We ran B3LYP-D4/C-PCM with 12 explicit outer waters on aqueous [WO(C4H4O6)(OH)(H2O)] (square pyramidal, doublet, ligand bound by 1 alcohol O and 1 carboxyl O, protonated at alcohol O and carboxyl O; ligand, in any protonation state: L-tartrate) and found that its mean W–O bond length (alcohol O of the ligand) is 1.965 Å, its mean W–O_carboxyl distance is 2.043 Å, its mean W–oxo bond distance is 1.716 Å, its mean W–O(hydroxido) bond length is 1.966 Å, its average W–OH₂ bond length is 2.044 Å and its number of H-bonds donated to outer-shell waters is 4.